compound  symmetry  system  method  remark  result
Bi$_2$Mg$_4$O$_9$  P$\bar{3}$c1, #165  -  r²SCAN  without LO-TO splitting  highest optical phonon frequency at Γ 646 cm-1
Sr$_2$MgTeO$_6$  C2/m, #12  CB electrons  HSE06 + spin-orbit coupling  -  thermoelectric power at 900 K and a carrier density of 1e+18 cm⁻³ -528 μV/K; thermoelectric power at 900 K and a carrier density of 1e+19 cm⁻³ -332 μV/K; thermoelectric power at 900 K and a carrier density of 1e+20 cm⁻³ -151 μV/K